Relaxed structures from a DFT study of Ti(NMe2)4 adsorbed on bare In0.5Ga0.5As(110)

They can include metastable forms and reference structures, such as a clean host or a free molecule. Learned potentials proposed many of the starting structures, and made any amorphous part.

A slab (As40C8Ga20H24In20N4Ti), relaxed in r2SCAN+rVV10 with the first 32 atoms held:
117
Lattice="14.3476 0 0 -4.7253 13.5471 0 0 0 33" pbc="T T F"
As 2.444 0.86 5
As 12.024 4.247 5
As 7.255 7.634 5
As 2.487 11.021 5
As 9.668 0.518 5.185
As 4.9 3.905 5.185
As 0.132 7.292 5.185
As 9.711 10.679 5.185
In 9.822 3.061 5.726
In 5.054 6.448 5.726
In 0.286 9.835 5.726
In -4.482 13.222 5.726
Ga 2.691 3.124 5.833
Ga -2.077 6.511 5.833
Ga 7.503 9.898 5.833
Ga 2.734 13.285 5.833
As 5.932 0.875 7.337
In 13.05 3.345 7.277
As 1.163 4.262 7.337
In 8.282 6.731 7.277
As 10.743 7.649 7.337
In 3.514 10.118 7.277
As 5.975 11.035 7.337
In -1.255 13.505 7.277
Ga 5.899 3.35 7.38
Ga 1.131 6.737 7.38
Ga 10.71 10.124 7.38
Ga 5.942 13.51 7.38
As 13.013 0.725 7.492
As 8.245 4.112 7.492
As 3.476 7.498 7.492
As -1.292 10.885 7.492
As 9.567 0.821 9.439
As 4.731 4.235 9.387
As 0.042 7.589 9.448
As 9.578 11.005 9.428
As 2.25 0.719 9.511
Ga 9.542 3.311 9.456
Ga 4.684 6.715 9.515
In 11.934 6.679 9.456
As 7.048 7.465 9.514
Ga -0.04 10.073 9.473
In 7.119 10.088 9.495
As 2.333 10.813 9.543
In 2.385 13.434 9.463
Ga 9.516 13.49 9.495
In 2.259 3.346 9.568
As 11.907 4.059 9.553
As 8.354 4.24 11.398
As -1.235 11.033 11.412
As 13.098 0.852 11.514
In 5.937 3.292 11.5
Ga 8.247 6.698 11.531
As 10.569 7.499 11.528
Ga -1.297 13.498 11.542
As 5.793 0.685 11.575
Ga 13.08 3.33 11.648
As 3.565 7.562 11.564
Ga 3.496 10.028 11.609
In 1.068 6.682 11.73
In 10.67 10.113 11.666
As 5.844 10.843 11.668
In 5.916 13.475 11.701
As 1.096 4.052 11.821
Ga 12.056 6.433 13.076
Ga 7.458 9.777 13.142
Ga 2.625 13.196 13.1
In 9.776 3.081 13.204
In 0.235 9.912 13.198
In -4.441 13.233 13.253
In 5.091 6.527 13.44
Ga 2.606 3.068 13.594
As 4.859 3.943 13.746
As 2.655 0.595 13.765
As 12.08 4.115 13.786
As 7.511 7.43 13.752
As 2.593 10.862 13.773
As -0.286 7.467 13.91
As 9.397 0.623 13.957
As 9.506 10.765 13.966
H 2.695 8.021 14.373
H 2.138 6.446 14.899
H 0.626 4.953 15.134
C 2.736 7.313 15.207
H 0.205 3.265 15.402
N 4.11 6.917 15.514
N 2.275 3.677 15.553
C 0.87 4.072 15.73
H 4.68 8.941 15.684
H 2.246 7.788 16.06
H 5.631 2.41 16.174
H 7.151 3.295 16.17
Ti 3.868 5.007 16.202
C 4.791 7.997 16.23
H 1.847 1.717 16.265
H 3.545 2.16 16.335
H 5.855 7.786 16.324
C 2.532 2.547 16.467
C 6.22 3.135 16.732
H 0.644 4.28 16.78
N 5.507 4.383 16.897
H 7.171 5.674 17.057
H 1.329 6.414 17.199
H 4.356 8.131 17.229
H 2.396 2.862 17.507
C 6.303 5.344 17.643
H 6.482 2.71 17.71
N 3.045 5.384 17.91
H 5.712 6.22 17.911
C 1.83 6.154 18.128
H 6.676 4.896 18.573
H 1.115 5.585 18.738
H 2.045 7.085 18.673
H 4.397 4.264 19.071
C 3.513 4.884 19.191
H 2.733 4.28 19.677
H 3.747 5.71 19.878

A slab (As40C8Ga20H24In20N4Ti), relaxed in r2SCAN+rVV10 with the first 32 atoms held:
117
Lattice="14.3476 0 0 -4.7253 13.5471 0 0 0 33" pbc="T T F"
As 2.444 0.86 5
As 12.024 4.247 5
As 7.255 7.634 5
As 2.487 11.021 5
As 9.668 0.518 5.185
As 4.9 3.905 5.185
As 0.132 7.292 5.185
As 9.711 10.679 5.185
In 9.822 3.061 5.726
In 5.054 6.448 5.726
In 0.286 9.835 5.726
In -4.482 13.222 5.726
Ga 2.691 3.124 5.833
Ga -2.077 6.511 5.833
Ga 7.503 9.898 5.833
Ga 2.734 13.285 5.833
As 5.932 0.875 7.337
In 13.05 3.345 7.277
As 1.163 4.262 7.337
In 8.282 6.731 7.277
As 10.743 7.649 7.337
In 3.514 10.118 7.277
As 5.975 11.035 7.337
In -1.255 13.505 7.277
Ga 5.899 3.35 7.38
Ga 1.131 6.737 7.38
Ga 10.71 10.124 7.38
Ga 5.942 13.51 7.38
As 13.013 0.725 7.492
As 8.245 4.112 7.492
As 3.476 7.498 7.492
As -1.292 10.885 7.492
As 9.568 0.823 9.438
As 4.726 4.235 9.386
As 0.043 7.586 9.448
As 9.577 11.007 9.427
As 2.25 0.717 9.511
Ga 9.539 3.313 9.459
Ga 4.682 6.715 9.515
In 11.934 6.678 9.455
As 7.045 7.466 9.511
Ga -0.039 10.07 9.472
In 7.119 10.088 9.494
As 2.334 10.811 9.544
In 2.387 13.433 9.462
Ga 9.516 13.491 9.495
In 2.256 3.344 9.567
As 11.909 4.058 9.557
As 8.335 4.242 11.392
As -1.233 11.027 11.413
As 13.098 0.854 11.515
In 5.914 3.295 11.51
Ga 8.243 6.701 11.529
As 10.565 7.502 11.523
Ga -1.291 13.491 11.537
As 5.794 0.685 11.572
As 3.567 7.557 11.567
Ga 3.497 10.025 11.612
Ga 13.085 3.332 11.657
In 1.071 6.679 11.73
In 10.669 10.115 11.664
As 5.842 10.847 11.664
In 5.915 13.479 11.7
As 1.11 4.048 11.828
Ga 12.05 6.439 13.071
Ga 7.456 9.785 13.138
Ga 2.622 13.195 13.101
In 9.755 3.081 13.194
In 0.238 9.906 13.2
In -4.438 13.234 13.249
In 5.09 6.514 13.441
Ga 2.632 3.058 13.599
As 7.508 7.441 13.745
As 2.663 0.585 13.762
As 4.896 3.915 13.8
As 12.054 4.121 13.778
As 2.594 10.861 13.775
As -0.286 7.461 13.911
As 9.393 0.624 13.955
As 9.506 10.767 13.964
H 2.723 8.088 14.466
H 2.15 6.474 14.836
H 0.514 4.861 15.036
H 0.162 3.137 15.143
C 2.757 7.303 15.23
N 4.122 6.859 15.5
N 2.173 3.638 15.554
C 0.738 3.952 15.597
H 4.846 8.812 15.856
H 6.54 5.58 15.979
H 7.123 3.926 16.107
H 2.269 7.691 16.127
H 1.723 1.672 16.229
Ti 3.748 4.97 16.211
C 4.811 7.833 16.349
H 3.418 2.116 16.355
C 2.402 2.499 16.46
H 5.835 7.519 16.546
H 0.38 4.069 16.623
C 6.592 4.723 16.65
H 1.01 6.095 16.979
N 5.277 4.268 17.057
H 4.283 7.946 17.303
H 5.732 2.232 17.356
H 2.225 2.805 17.499
H 7.189 5.011 17.525
N 2.868 5.526 17.837
C 5.363 3.105 17.913
C 1.508 6.032 17.943
H 4.393 2.86 18.344
H 1.506 7.037 18.386
H 0.901 5.392 18.599
H 6.062 3.29 18.739
H 4.518 5.267 19.118
C 3.473 5.561 19.158
H 3.415 6.573 19.58
H 2.94 4.898 19.855

A slab (As40C8Ga20H24In20N4Ti), relaxed in r2SCAN+rVV10 with the first 32 atoms held:
117
Lattice="14.3476 0 0 -4.7253 13.5471 0 0 0 33" pbc="T T F"
As 2.444 0.86 5
As 12.024 4.247 5
As 7.255 7.634 5
As 2.487 11.021 5
As 9.668 0.518 5.185
As 4.9 3.905 5.185
As 0.132 7.292 5.185
As 9.711 10.679 5.185
In 9.822 3.061 5.726
In 5.054 6.448 5.726
In 0.286 9.835 5.726
In -4.482 13.222 5.726
Ga 2.691 3.124 5.833
Ga -2.077 6.511 5.833
Ga 7.503 9.898 5.833
Ga 2.734 13.285 5.833
As 5.932 0.875 7.337
In 13.05 3.345 7.277
As 1.163 4.262 7.337
In 8.282 6.731 7.277
As 10.743 7.649 7.337
In 3.514 10.118 7.277
As 5.975 11.035 7.337
In -1.255 13.505 7.277
Ga 5.899 3.35 7.38
Ga 1.131 6.737 7.38
Ga 10.71 10.124 7.38
Ga 5.942 13.51 7.38
As 13.013 0.725 7.492
As 8.245 4.112 7.492
As 3.476 7.498 7.492
As -1.292 10.885 7.492
As 9.567 0.828 9.438
As 4.751 4.224 9.408
As 9.586 11.004 9.43
As 2.259 0.714 9.509
Ga 9.52 3.316 9.471
Ga 4.704 6.704 9.489
In 11.917 6.682 9.47
As 7.069 7.464 9.527
As 0.037 7.569 9.453
Ga -0.038 10.05 9.463
In 7.127 10.088 9.489
As 2.321 10.837 9.532
In 2.383 13.461 9.473
Ga 9.522 13.491 9.492
In 2.274 3.342 9.555
As 11.89 4.061 9.551
As 8.32 4.23 11.425
As -1.222 11.003 11.401
As 13.097 0.857 11.505
As 3.525 7.609 11.489
Ga -1.267 13.458 11.516
As 5.803 0.702 11.596
In 5.866 3.324 11.613
Ga 13.087 3.337 11.631
Ga 8.261 6.688 11.563
As 10.594 7.488 11.587
Ga 3.494 10.075 11.592
As 5.842 10.863 11.646
In 1.074 6.656 11.739
In 10.674 10.104 11.668
In 5.914 13.493 11.704
As 1.108 4.023 11.805
Ga -2.2 6.461 13.121
Ga 7.429 9.783 13.13
Ga 2.643 13.204 13.117
In 9.797 3.107 13.214
In 5.079 6.479 13.217
In 0.275 9.928 13.194
In -4.441 13.203 13.215
Ga 2.575 2.967 13.593
As 2.67 0.514 13.726
As 12.118 4.125 13.783
As 7.426 7.442 13.772
As 2.628 10.864 13.78
As 4.783 4.006 13.882
As 9.414 0.645 13.967
As -0.171 7.489 13.95
As 9.486 10.751 13.959
H 0.554 4.912 14.877
H -0.014 2.557 14.99
H 2.22 5.44 15.127
H 5.247 0.386 15.27
H 5.768 2.059 15.505
N 1.889 3.376 15.476
C 1.439 4.777 15.507
C 0.73 2.524 15.797
H 1.047 1.488 15.935
C 5.439 1.16 16.029
H 4.722 6.375 16.231
H 6.633 4.747 16.306
H 1.164 5.085 16.524
H 6.256 0.808 16.675
H 0.234 2.878 16.705
H -1.18 12.969 16.683
N 4.236 1.402 16.809
Ti 3.443 3.12 16.936
C 4.338 5.879 17.138
C 6.169 4.339 17.215
N 4.729 4.488 17.175
H 3.252 5.994 17.151
H 6.45 3.291 17.306
C 3.804 0.173 17.443
H 4.744 6.424 18.001
H 2.935 0.332 18.078
H 6.582 4.879 18.077
H -0.12 13.304 18.068
H 1.251 1.481 18.207
N 2.435 3.2 18.555
C 1.443 2.228 18.975
H 0.487 2.717 19.206
H 3.388 4.905 19.339
C 2.615 4.189 19.603
H 1.679 4.733 19.796
H 1.771 1.704 19.883
H 2.908 3.706 20.545

A slab (As40C8Ga20H24In20N4Ti), relaxed in r2SCAN+rVV10 with the first 32 atoms held:
117
Lattice="14.3476 0 0 -4.7253 13.5471 0 0 0 33" pbc="T T F"
As 2.444 0.86 5
As 12.024 4.247 5
As 7.255 7.634 5
As 2.487 11.021 5
As 9.668 0.518 5.185
As 4.9 3.905 5.185
As 0.132 7.292 5.185
As 9.711 10.679 5.185
In 9.822 3.061 5.726
In 5.054 6.448 5.726
In 0.286 9.835 5.726
In -4.482 13.222 5.726
Ga 2.691 3.124 5.833
Ga -2.077 6.511 5.833
Ga 7.503 9.898 5.833
Ga 2.734 13.285 5.833
As 5.932 0.875 7.337
In 13.05 3.345 7.277
As 1.163 4.262 7.337
In 8.282 6.731 7.277
As 10.743 7.649 7.337
In 3.514 10.118 7.277
As 5.975 11.035 7.337
In -1.255 13.505 7.277
Ga 5.899 3.35 7.38
Ga 1.131 6.737 7.38
Ga 10.71 10.124 7.38
Ga 5.942 13.51 7.38
As 13.013 0.725 7.492
As 8.245 4.112 7.492
As 3.476 7.498 7.492
As -1.292 10.885 7.492
As 9.564 0.829 9.436
As 4.759 4.219 9.422
As 0.034 7.573 9.45
As 9.587 11.001 9.431
As 2.262 0.711 9.511
In 2.282 3.339 9.544
Ga 9.511 3.316 9.473
As 11.879 4.062 9.546
Ga 4.704 6.7 9.491
In 11.915 6.683 9.472
As 7.068 7.463 9.525
Ga -0.04 10.054 9.464
In 7.129 10.086 9.487
As 2.32 10.837 9.531
In 2.38 13.462 9.475
Ga 9.525 13.487 9.49
As 8.318 4.229 11.436
As -1.224 11.001 11.405
As 13.096 0.854 11.498
As 3.526 7.606 11.489
Ga -1.269 13.455 11.523
As 5.806 0.69 11.61
In 5.87 3.309 11.636
Ga 13.075 3.332 11.618
Ga 8.259 6.69 11.561
As 10.595 7.483 11.591
Ga 3.493 10.072 11.59
As 5.84 10.862 11.638
In 1.069 6.666 11.734
In 10.672 10.101 11.673
In 5.915 13.491 11.695
As 1.087 4.034 11.769
Ga -2.198 6.45 13.124
Ga 7.429 9.792 13.123
Ga 2.655 13.192 13.124
In 9.801 3.1 13.218
In 0.274 9.928 13.197
In -4.455 13.209 13.223
In 5.066 6.504 13.251
Ga 2.531 2.975 13.542
As 2.653 0.527 13.723
As 12.125 4.111 13.781
As 7.428 7.452 13.763
As 2.632 10.852 13.782
As 4.744 4.021 13.886
As 9.429 0.634 13.963
As -0.173 7.489 13.951
As 9.482 10.754 13.961
H 0.389 4.786 14.873
H 2.017 5.467 14.929
H 5.093 1.416 14.967
H 0.031 2.434 15.21
N 1.903 3.411 15.423
C 1.338 4.766 15.419
H 4.26 7.037 15.809
H 6.615 1.514 15.868
C 0.867 2.492 15.92
C 5.539 1.298 15.953
H 1.277 1.492 16.064
H 5.429 0.244 16.247
H 6.417 5.848 16.265
H 1.129 5.114 16.44
Ti 3.635 3.571 16.689
H 2.828 6.525 16.719
C 3.916 6.558 16.75
N 4.913 2.171 16.926
H 0.47 2.853 16.873
N 4.503 5.255 16.921
C 5.936 5.359 17.125
H 6.384 4.374 17.244
H 4.216 7.237 17.56
H 6.161 5.963 18.015
H 2.555 1.334 18.147
C 5.488 1.944 18.241
H 6.576 2.104 18.219
N 2.683 3.426 18.341
H 5.321 0.911 18.576
C 2.272 2.128 18.84
H 2.707 5.441 18.92
H 1.185 2.077 18.994
H 5.062 2.623 18.98
C 2.367 4.473 19.285
H 1.285 4.533 19.47
H 2.747 1.916 19.809
H 2.848 4.287 20.257

A slab (As40C8Ga20H24In20N4Ti), relaxed in r2SCAN+rVV10 with the first 32 atoms held:
117
Lattice="14.3476 0 0 -4.7253 13.5471 0 0 0 33" pbc="T T F"
As 2.444 0.86 5
As 12.024 4.247 5
As 7.255 7.634 5
As 2.487 11.021 5
As 9.668 0.518 5.185
As 4.9 3.905 5.185
As 0.132 7.292 5.185
As 9.711 10.679 5.185
In 9.822 3.061 5.726
In 5.054 6.448 5.726
In 0.286 9.835 5.726
In -4.482 13.222 5.726
Ga 2.691 3.124 5.833
Ga -2.077 6.511 5.833
Ga 7.503 9.898 5.833
Ga 2.734 13.285 5.833
As 5.932 0.875 7.337
In 13.05 3.345 7.277
As 1.163 4.262 7.337
In 8.282 6.731 7.277
As 10.743 7.649 7.337
In 3.514 10.118 7.277
As 5.975 11.035 7.337
In -1.255 13.505 7.277
Ga 5.899 3.35 7.38
Ga 1.131 6.737 7.38
Ga 10.71 10.124 7.38
Ga 5.942 13.51 7.38
As 13.013 0.725 7.492
As 8.245 4.112 7.492
As 3.476 7.498 7.492
As -1.292 10.885 7.492
As 9.554 0.829 9.438
As 4.786 4.21 9.436
As 0.017 7.601 9.438
As 9.604 10.989 9.437
As 2.276 0.68 9.537
In 2.323 3.304 9.485
Ga 9.485 3.313 9.485
As 11.854 4.069 9.535
Ga 4.717 6.693 9.481
In 11.902 6.694 9.486
As 7.082 7.456 9.532
Ga -0.052 10.086 9.487
In 7.144 10.08 9.48
As 2.316 10.841 9.523
In 2.367 13.464 9.483
Ga 9.531 13.473 9.484
As 13.09 0.836 11.477
As 8.314 4.229 11.474
As 3.556 7.602 11.467
As -1.209 10.993 11.485
As 5.802 0.697 11.626
Ga 13.039 3.301 11.588
As 1.037 4.087 11.633
Ga 8.257 6.695 11.591
As 10.604 7.477 11.627
Ga 3.515 10.066 11.557
As 5.857 10.862 11.619
Ga -1.268 13.458 11.594
In 5.857 3.32 11.697
In 1.091 6.714 11.697
In 10.677 10.103 11.698
In 5.902 13.488 11.698
Ga 2.611 3.022 13.14
Ga -2.17 6.409 13.128
Ga 7.42 9.803 13.141
In 9.832 3.092 13.234
In -4.471 13.244 13.244
Ga 2.64 13.193 13.157
In 5.056 6.472 13.25
In 0.291 9.861 13.275
As 2.656 10.834 13.723
As 2.603 0.679 13.79
As 12.181 4.067 13.78
As 7.407 7.458 13.787
As 9.431 0.631 13.966
As 4.667 4 13.975
As -0.119 7.384 13.964
As 9.48 10.778 13.976
H 2.683 7.287 15.116
H 3.934 8.544 15.059
H -0.396 11.408 15.127
H 1.139 13.422 15.066
H 5.259 10.1 15.243
H 6.017 11.701 15.25
C 3.337 7.926 15.736
C 5.606 10.906 15.896
C 1.366 13.18 16.133
C -0.056 11.264 16.184
H 4.019 7.257 16.287
H 7.093 0.006 16.355
H -0.115 10.199 16.422
N 1.267 11.772 16.389
H 6.435 10.516 16.506
N 2.559 8.75 16.633
H 5.359 0.217 16.71
N 4.53 11.408 16.719
H -0.811 11.798 16.781
H 1.036 7.314 16.904
Ti 2.768 10.653 16.928
H 5.365 13.327 16.98
C 1.739 7.917 17.496
C 4.999 12.479 17.578
H 2.355 7.22 18.084
H 1.166 8.532 18.191
H 5.829 12.146 18.219
H 4.196 12.837 18.223
N 2.489 10.792 18.811
H 0.807 12.022 18.935
H 4.18 9.565 19.039
C 3.435 10.083 19.648
C 1.497 11.489 19.589
H 0.914 10.796 20.216
H 2.933 9.331 20.276
H 3.969 10.769 20.322
H 1.959 12.219 20.271
